DFT results

We ran r²SCAN on an O atom (bonded to 2 In and 2 Zn; 3.03 Å from the defect) at interstitial H (charge +1; as a hydroxyl; nearest metals Zn at 2.6 Å, Ga at 2.6 Å, Zn at 2.7 Å, In at 2.8 Å and In at 3.2 Å) in a-InGaZnO₄ (cooling rate 3 K/ps) (remark: not checked against measurements; a learned potential made the glass; includes a lasting rearrangement of the glass; without the cell's charged background, about 0.2 eV higher per unit of positive charge; with the core hole its sign may differ) and found that its initial-state O 1s core-level binding energy shift relative to the O average in the defect-free film is 0.47 eV and its ΔE_B(O 1s, initial state) with respect to the same site in the defect-free cell is 0.10 eV.